DFT results

| Compound | System | Theory | Remark | Result |
|---|---|---|---|---|
| amorphous HfO2 with 6.7 OH per nm² | reaction HfCl4 → HfCl3* + Cl* at a full inhibitor layer of FC6H4NH2 (bound by FC6H4NH2 + OH* → C6H5NF* + H2O; 3.3 per nm²), 1.19 nm² cell, gas at 10 Pa | transition-state theory on ωB97M-V//r2SCAN+rVV10 | not checked against measurements; from a constrained structure, not a true saddle; one patch of a glass that a learned potential made; the top may be a constrained point on the way into the layer; the top of the way in, as none of the reaction's own was located; with estimated vibrations | log10 k_fwd (k_fwd in s⁻¹, adsorbed reactant) at 250 °C 5.2 |
| clean W(110) surface | MoF6 adsorbed on a full inhibitor layer of butanethiol (bound by BuSH → C4H9S* + ½ H2; 6.1 per nm²), 1.48 nm² supercell | optB88-vdW//r2SCAN+rVV10 | not checked against measurements; the adsorbed precursor is ionized, so this holds only at about one per cell | adsorption energy for molecular (undissociated) adsorption, negative if favourable -1.56 eV |
| clean Ru(10-10) surface | inhibitor layer of (dimethylamino)trimethylsilane (bound by SiMe3(NMe2) → SiC5H14N* + ½ H2), 0.92 nm² supercell, coverage of 1.1 molecules/nm² | r2SCAN+rVV10 | - | work function φ 3.34 eV |
| amorphous SiO2 surface with 4.1 F atoms per nm² | reaction MoOCl4 → MoOCl3* + Cl* (opening one of the surface's Si-O bonds), lateral cell area 1.45 nm², under 10 Pa of gas | transition-state theory on ωB97M-V//r2SCAN+rVV10 | r2SCAN+rVV10 missed its lab check on sticking probabilities; a higher saddle may lie on the way; one patch of a glass that a learned potential made; the product can fall back, so it assumes a further step that takes 1 s; the product may have a lower form; the slab has a lower form; with estimated vibrations | log10(net TOF / s⁻¹) at 150 °C, without competing reactions -8.4; log10(net TOF / s⁻¹) at 250 °C, without competing reactions -8.9; log10(net TOF / s⁻¹) at 350 °C, without competing reactions -9.7; log10(net TOF / s⁻¹) at 450 °C, without competing reactions -10.2 |
| clean TiN (100) facet | Mo(CO)6 adsorbed on a full inhibitor layer of butanal (bound by butanal → C4H7O* + ½ H2; 5.6 per nm²), less one molecule per cell,, lateral cell area 1.78 nm², under 10 Pa of gas | transition-state theory on optB88-vdW//r2SCAN+rVV10 | not checked against measurements; with estimated vibrations | log10(θ) at adsorption-desorption equilibrium for the intact molecule, 250 °C, reactions ignored -7.0 |
| clean Cu(111) surface | reaction Hf(OiPr)4 → C12H27HfO4* + H* (by C-H scission; Hf(OiPr)4 = tetraisopropoxohafnium) at a full inhibitor layer of acetic acid (bound by AcOH → C2H3O2* + ½ H2; 6.7 per nm²), 1.48 nm² supercell | optB88-vdW//r2SCAN+rVV10 | not checked against measurements; the inhibitors move aside, over an unknown barrier | ΔE‡ relative to the separated reactants 1.90 eV; activation energy from the adsorbed state 2.98 eV; change in transition-state energy due to the inhibitor (inhibited − uninhibited, most favorable site on each) 2.60 eV |
| a-Al2O3 slab with 7.2 surface OH per nm² | reaction C10H23OSi* + H2 → C10H24OSi + H* at a full inhibitor layer of (dimethylamino)dimethyl(octyl)silane (bound by SiMe2(nOct)(NMe2) + H* → SiC10H23* + C2H7N; 2.7 per nm²), 1.11 nm² supercell | r2SCAN+rVV10 | crowded by its periodic images; one patch of a glass that a learned potential made; the slab has a lower form | dTS(H–O) of the bond formed in the reaction 1.10 Å; dTS(H–Al) of the bond formed in the reaction 1.85 Å; H-H separation in the transition state, bond broken in the reaction 1.20 Å; dTS(O–Al) of the bond cleaved in the reaction 2.02 Å; TS imaginary frequency (lower bound) 628 cm^-1; zero-point energy correction to the transition-state energy relative to the separated reactants 0.12 eV |